Computed values

tetragonal BTO (P4mm), point defect La_{Ti}
functional: DFT-r2SCAN
remark: the perfect host is probably unstable at 0 K
shortest La–O separation, defect charge +1: 2.23 Å
off-centre displacement of the La atom at charge +1: 0.26 Å

MgZnO2 (Pmc21), La on Mg's site, an ordered alloy
functional: DFT-HSE06
shortest La–O separation, defect charge +1: 2.24 Å
off-centre displacement of the La atom at charge +1: 0.03 Å